Simulation summary

* bare monoclinic HfO2(-111), surface Hf atom (bonded to 6 O, and to Cl of the adsorbate; 1.4 Å below the adsorbate-free surface's top heavy atom; Hf-O 2.10 to 2.19 Å, Hf-adsorbate Cl 2.67 Å) beside the adsorbed product of the step SiCl3* → SiCl2* + Cl* (earlier: Si2Cl6 dissociates at its bond to SiCl3; SiCl3 = trichlorosilyl), coverage 0.76 per nm²: HSE06 ΔSCF on r²SCAN+rVV10 geometries (remark: its lab check passed, but had no case like this; the product may have lower forms; less sure for a transition metal in a compound) Hf 4f7/2 relative binding energy (substrate line set to zero) 0.51 eV
* regular Si-Si bond near the interface of SiO2 on relaxed Si0.25Ge0.75(001), 0.7 Å into the Si0.25Ge0.75 from interface 2, at a site bonded to 2 Ge + 1 O + 1 Si: HSE06 (remark: one site in one model; shallow levels aren't counted) thermodynamically stable charge state for all Fermi levels in the Si0.25Ge0.75 gap 0.00 e
* the aqueous oxidation of the Ge-Ge bond of GeH2(OH)-GeH3 (a cluster model of germanium) by H2O2 with NH3, 3 further explicit waters, etchant at 1 mol/L, its parts already together, one-step oxidation: ωB97M-V/SMD//B3LYP-D4 (remark: this method missed its lab check; the change with temperature is unreliable; ωB97M-V's barriers for Ge and SiGe are far above those from measured etch rates) activation free energy at 80 °C (largest rise from the reactants or any earlier minimum) 124.6 kJ mol⁻¹, log10 of the per-bond transition state theory rate in s⁻¹ at 80 °C with 1 M preformed etchant complex -5.6
* amorphous In-Ga-Zn oxide (In:Ga:Zn = 1:4:1), O atom (bonded to 1 In and 2 Ga; 3.53 Å from the defect) at an O vacancy (charge +2; the missing O was bonded to 1 In and 2 Ga; nearest metals Ga at 2.1 Å, In at 2.1 Å, Ga at 2.6 Å, Ga at 3.0 Å and In at 3.5 Å): HSE06 on r²SCAN geometries (remark: such values missed their lab check; a learned potential made the glass) nuclear quadrupole coupling constant C_Q of ¹⁷O 5.58 MHz
* a-HfO2-coated WS2 monolayer, O atom (bonded to 2 Hf at 1.97 to 1.98 Å with an angle of 102°; 0.0 Å from the defect's centre; 1.2 Å into the amorphous HfO2 from the interface) at an O dangling bond (backed by two Hf) (charge -1; 1.2 Å into the amorphous HfO2 from the interface) in a stack: HSE06 ΔSCF on HSE06+D3(BJ) geometries (remark: atoms' shifts narrowly missed their lab check; one small model of the interface) ΔBE (O 1s, same atom, with defect minus without) -2.70 eV
* gas-phase proton-transfer reaction Rh(CH2CHCH2)3 + CH3SH → Rh(CH2CHCH2)2(CH3S) + CH3CHCH2: ωB97X-D3(BJ) r(Rh–S) for the bond formed in the first product 2.31 Å, Mayer bond order of the new Rh-S bond in the first product 0.93, Hirshfeld charge of Rh in the first product 0.32 e, length of the new hydrogen–carbon bond in the second reaction product 1.10 Å, Mayer bond index for the H-C bond formed in the second product 0.96
* WC [P-6m2], WC structure, under uniaxial tensile stress along [10-11]: PBEsol (remark: not checked against measurements) engineering strain corresponding to the ideal tensile strength 12.5 %
* WSi2 [I4/mmm], unsupported 1.14-nm-thick nanosheet with (110) faces, made, 5 atomic layers thick, top surface covered by an ordered chlorine overlayer at 5.6 atoms nm⁻², T = 300 K, current ∥ [1-1-1]: PBEsol + non-self-consistent spin-orbit coupling on rescaled r²SCAN geometries (remark: not checked against measurements) conductance per unit width in the ballistic limit 6.49 G₀/nm, ballistic conductance normalised to cross-sectional area 0.443 ×10¹⁵ S/m², specific ballistic conductance (G/A) divided by its bulk value 2.71, σ/σ_bulk in the constant relaxation time approximation with τ = τ_bulk 1.23, ballistic conductance relative to the clean film along the same crystal direction 1.10
* Pd_Ti defect at a depth of 1.3 Å in Si-terminated C49-TiSi2(021), setting a < c < b, Pd not retained on the lattice site: rev-vdW-DF2 (remark: this method missed its lab check on pure metals; the real surface would probably be partly covered by its own adatoms) Pd-for-Ti substitution energy vs. solid palladium and titanium 1.46 eV, ΔE_seg (this site minus the equivalent site at 4.5 Å depth) -0.97 eV
* excess Ti atom in non-crystalline AlN, ground-state site in each structural model, averaged over models: r²SCAN (remark: not checked against measurements; a learned potential made the glass) (+4/+2) defect level above the top of the valence band 0.74 eV
* bare Ta(110), surface Ta atom (bonded to H and 10 Ta, and to C and Ga of the adsorbate; 0.1 Å above the adsorbate-free surface's top heavy atom) beside reacted GaMe3 (split into CH3Ga (on Ta) and 2 × CH3 (on Ta)), coverage 0.81 per nm²: r²SCAN on r²SCAN+rVV10 geometries (remark: other products may be lower) ground-state QTAIM charge of Ta 0.19 e, Bader charge on Ta in the core-hole state, including the charge of the hole -0.54 e
* α-cristobalite SiO2(101) with 4.9 Q3 silanols per nm², etch step (*O)2(*S)SiF + HF(g) + NH3(g) → (*O)(*S)SiF2 + *OH + NH3(g) (HF breaking the Si-O back bond, with NH3 as the proton's relay; S in place of one of the site's O neighbours), surface unit cell of 1.63 nm²: HSE06-D3(BJ)//r²SCAN+rVV10 (remark: r2SCAN+rVV10 missed its lab check on barriers; a higher saddle may lie on the way; the product is barely a minimum; the saddle covers only a later part of the step; the saddle covers only part of the step) backward barrier from the adsorbed product state 0.01 eV
* the aqueous cleavage of the Si-O bond of Si(NH2)3-OSiH3 (a cluster model of silicon oxynitride) by HF with HCl, 3 further explicit waters, etchant at 1 mol/L, its parts already together, associative path: PBE0-D3(BJ)/SMD//B3LYP-D4 (remark: this method missed its lab check) Gibbs free energy of the reactant complex relative to the separated reactants at 25 °C -44.6 kJ mol⁻¹, first transition-state free energy referenced to the reactants at infinite separation (silicon–fluorine bond formation, 25 °C) -13.5 kJ mol⁻¹, G_rel of the 1st intermediate (adduct, T = 25 °C, referenced to separated reactants) -102.6 kJ mol⁻¹, ΔG‡(TS2) with respect to the separated reactants for Si–O bond formation at 25 °C -67.7 kJ mol⁻¹, ΔG(separated reactants → adduct Int2) at 25 °C -81.2 kJ mol⁻¹, ΔG(separated reactants → adduct IM3) at 25 °C -77.6 kJ mol⁻¹
* clean Ti(0001), C atom (in C2H3O; bonded to O and C, and to 3 Ti of the surface) of reacted acetic acid (split into C2H3O (on Ti) and OH (on Ti)), surface coverage 0.84 nm⁻²: RPBE ΔSCF on r²SCAN+rVV10 geometries (remark: not checked against measurements; other products may be lower) work-function-corrected C 1s BE shift (adsorbate-free surface Φ added) relative to C bonded to 2 O and C in gas-phase AcOH -6.23 eV
* monoclinic ZrO2 [P21/c], gold substituting for zirconium (Au(Zr)), charge -3, atom: O with 3 Zr at 2.05 to 2.16 Å, 2.4 Å from the defect: HSE06 ΔSCF on r²SCAN geometries (remark: such values missed their lab check) O 1s core-level shift relative to the same site in the perfect crystal -1.28 eV, O 1s core-level binding energy shift relative to the average over O sites in the perfect crystal -1.03 eV
* the reaction Rh(CH2CHCHCH)* → Rh* + CH2CHCHCH* on Rh(100): harmonic transition-state theory on optB88-vdW//rev-vdW-DF2 (remark: the same calculation in rev-vdW-DF2 missed its lab check on barriers) decadic logarithm of the forward rate coefficient in s⁻¹ at 200 °C 9.2, decadic logarithm of the forward rate coefficient in s⁻¹ at 300 °C 9.7, decadic logarithm of the forward rate coefficient in s⁻¹ at 400 °C 10.1, log10 kb (s⁻¹ per site, unit coverages) at 300 °C 9.3
* amorphous In-Ga oxide (In:Ga = 1:5), O atom (bonded to 1 In and 2 Ga; 3.75 Å from the defect) at an O vacancy (charge +2; the missing O was bonded to 3 Ga; nearest metals Ga at 2.2 Å, Ga at 2.3 Å, Ga at 2.3 Å, Ga at 3.4 Å and In at 3.4 Å): r²SCAN (remark: such values missed their lab check; a learned potential made the glass) nuclear quadrupole coupling constant C_Q of ¹⁷O 5.92 MHz, quadrupolar asymmetry parameter ηQ 0.27
* O vacancy defect near the interface of an amorphous SiO2 film with a β-Ga2O3(-201) substrate, site 2.9 Å inside β-Ga2O3, measured from interface 1, coordinated by 4 Ga: HSE06 (remark: one site in one model; not converged with the cell's size; this method missed its lab check) thermodynamic transition level ε(+2/0) relative to the β-Ga2O3 VBM 3.00 eV, transition level below conduction band of β-Ga2O3 (+2/0) 1.19 eV, (+2/0) charge transition level above the a-SiO2 VBM 3.84 eV, CTL (+2/0) depth below the a-SiO2 CBM 3.63 eV, thermodynamic transition level ε(0/-2) relative to the β-Ga2O3 VBM 3.72 eV, transition level below conduction band of β-Ga2O3 (0/-2) 0.47 eV
* gaseous In(NH2)(NHtBu)2⁺, doublet, cation of: amidobis(tert-butylamido)indium: ωB97X-D3(BJ) vibrational zero-point energy 8.195 eV
* Pca2₁ HfO2 with 6.25% Lu on cation sites, compensated by vacancies on 1.56% of O sites, biaxially strained (0%) (111) film, one Hf30Lu2O63 special quasi-random supercell, monodomain state, direction 1 the long axis and direction 3 the polar axis, with P measured from fluorite: LDA (remark: not checked against measurements) e33 -1.28 C/m², e31 -1.02 C/m², e32 -1.25 C/m², e15 -0.10 C/m², e24 0.70 C/m²
* dissociation of adsorbed SiH2I2 into adsorbed SiH2I and I on Co/Si-terminated CoSi(100) with 8.5 preadsorbed Cl atoms per nm², 1.17 nm² surface supercell: RPBE//rev-vdW-DF2 (remark: not checked against measurements; the surface itself rearranges; it may split as it lands; the layer rearranges into a higher form than its reference, and a lower one may exist) ΔE_rxn (species adsorbed separately) 2.94 eV
* amorphous InGaZnO4 (cooled at 3 K/ps), O atom (neighbours Ga at 1.82 Å (which has 4 O), Zn at 1.94 Å (4 O), In at 2.07 Å (5 O)), defect-free, quenched sample 6, 1 eV broadening, energy scale calibrated to ZnO's measured peak: LAK with a full core hole on r²SCAN geometries (remark: such values missed their lab check; a learned potential made the glass) oxygen K-edge XAS onset (0.25 Mb cross-section threshold) 532.16 eV, intensity-weighted mean energy of the O K-edge absorption (528–548 eV) 538.39 eV, O K-edge XAS peak position (1st of 3 peaks) 534.2 eV, hν at the 2nd of 3 O K-edge absorption maxima 539.0 eV, O K-edge photoabsorption peak location (no. 3 of 3) 545.6 eV
* CHOH adsorbed on Ru(10-15) precovered with 0.6 cymene per nm², 1.69 nm² cell, cymene: p-cymene: optB88-vdW//rev-vdW-DF2 (remark: the same calculation in rev-vdW-DF2 missed its lab check on clean surfaces; the search may have missed a lower arrangement of the layer; the clean surface's cell may differ in width) adsorption energy difference from the bare surface (positive if weaker) -0.06 eV
* single Ru atom adsorbed on the Au(111) surface at a biaxial tensile strain of 1.5%: transition-state theory on RPBE with r²SCAN+rVV10's prefactor (remark: not checked against measurements; only a scale, as the barrier is under 3 kT) site-to-site jump frequency per path along the easiest direction at 100 °C 1.7e+11 s⁻¹, site-to-site jump frequency per path along the easiest direction at 250 °C 3.7e+11 s⁻¹, site-to-site jump frequency per path along the easiest direction at 400 °C 5.7e+11 s⁻¹